DFT results

Compound & Symmetry & Method & Result \\
\hline
Sc2Ir3Ge & R-3m, #166 & r²SCAN & absorptive part of the interband relative permittivity at 3 eV 12; absorptive part of the interband relative permittivity at 5 eV 8.2 \\
LaPdAl2 & Cmcm, #63 & r²SCAN & absorptive part of the interband relative permittivity at 0.5 eV 43; absorptive part of the interband relative permittivity at 0.75 eV 41; absorptive part of the interband relative permittivity at 1 eV 36; absorptive part of the interband relative permittivity at 1.25 eV 26; absorptive part of the interband relative permittivity at 1.5 eV 19; absorptive part of the interband relative permittivity at 2 eV 13 \\
Mg12In3Al & P4/mmm, #123 & r²SCAN & absorptive part of the interband relative permittivity at 0.5 eV 63; absorptive part of the interband relative permittivity at 0.75 eV 24; absorptive part of the interband relative permittivity at 1 eV 58; absorptive part of the interband relative permittivity at 1.25 eV 65; absorptive part of the interband relative permittivity at 1.5 eV 29; absorptive part of the interband relative permittivity at 2 eV 15 \\
RbLiSnSb2 & I-4m2 & r2SCAN+rVV10 & absorptive part of the interband relative permittivity at 3 eV 14; absorptive part of the interband relative permittivity at 5 eV 10 \\
TbFe4Al9Si6 & P42/nmc, #137 & r²SCAN & absorptive part of the interband relative permittivity at 0.5 eV 19; absorptive part of the interband relative permittivity at 0.75 eV 25; absorptive part of the interband relative permittivity at 1 eV 29; absorptive part of the interband relative permittivity at 1.25 eV 25; absorptive part of the interband relative permittivity at 1.5 eV 24; absorptive part of the interband relative permittivity at 2 eV 30 \\
RhIr4Al5 & P4/mmm, #123 & r²SCAN & absorptive part of the interband relative permittivity at 3 eV 12; absorptive part of the interband relative permittivity at 5 eV 7.6 \\
BiTeSe4 & P2/m, #10 & r2SCAN+rVV10 & absorptive part of the interband relative permittivity at 0.5 eV 11; absorptive part of the interband relative permittivity at 0.75 eV 7.1; absorptive part of the interband relative permittivity at 1 eV 5.1; absorptive part of the interband relative permittivity at 1.25 eV 4.3; absorptive part of the interband relative permittivity at 1.5 eV 4.9; absorptive part of the interband relative permittivity at 2 eV 15 \\
K3Ga2As2 & Immm, #71 & r2SCAN+rVV10 & absorptive part of the interband relative permittivity at 3 eV 7.3; absorptive part of the interband relative permittivity at 5 eV 6.0 \\
Ca2Pd6BAs & Pmmn & r²SCAN & absorptive part of the interband relative permittivity at 3 eV 8.8; absorptive part of the interband relative permittivity at 5 eV 5.1 \\
TaCu4Au5 & P4/mmm, #123 & r²SCAN & absorptive part of the interband relative permittivity at 0.5 eV 118; absorptive part of the interband relative permittivity at 0.75 eV 68; absorptive part of the interband relative permittivity at 1 eV 45; absorptive part of the interband relative permittivity at 1.25 eV 20; absorptive part of the interband relative permittivity at 1.5 eV 11; absorptive part of the interband relative permittivity at 2 eV 10 \\
HfRh6Ge3P & P-6m2, #187 & r²SCAN & absorptive part of the interband relative permittivity at 3 eV 15; absorptive part of the interband relative permittivity at 5 eV 10 \\
LaAg4Ga8 & I4/mmm, #139 & r²SCAN & absorptive part of the interband relative permittivity at 0.5 eV 129; absorptive part of the interband relative permittivity at 0.75 eV 78; absorptive part of the interband relative permittivity at 1 eV 73; absorptive part of the interband relative permittivity at 1.25 eV 52; absorptive part of the interband relative permittivity at 1.5 eV 40; absorptive part of the interband relative permittivity at 2 eV 25 \\
La4As3F & Cmmm, #65 & r2SCAN+rVV10 & absorptive part of the interband relative permittivity at 3 eV 6.6; absorptive part of the interband relative permittivity at 5 eV 6.3 \\
Hf6ZnAs2 & P-62m, #189 & r²SCAN & absorptive part of the interband relative permittivity at 0.5 eV 44; absorptive part of the interband relative permittivity at 0.75 eV 26; absorptive part of the interband relative permittivity at 1 eV 23; absorptive part of the interband relative permittivity at 1.25 eV 22; absorptive part of the interband relative permittivity at 1.5 eV 25; absorptive part of the interband relative permittivity at 2 eV 25 \\
CaYAgSn & F-43m & r²SCAN & absorptive part of the interband relative permittivity at 0.5 eV 19; absorptive part of the interband relative permittivity at 0.75 eV 15; absorptive part of the interband relative permittivity at 1 eV 18; absorptive part of the interband relative permittivity at 1.25 eV 24; absorptive part of the interband relative permittivity at 1.5 eV 21; absorptive part of the interband relative permittivity at 2 eV 15 \\
SrNiBi3 & Pmn21, #31 & r2SCAN+rVV10 & absorptive part of the interband relative permittivity at 0.5 eV 77; absorptive part of the interband relative permittivity at 0.75 eV 43; absorptive part of the interband relative permittivity at 1 eV 37; absorptive part of the interband relative permittivity at 1.25 eV 32; absorptive part of the interband relative permittivity at 1.5 eV 24; absorptive part of the interband relative permittivity at 2 eV 20 \\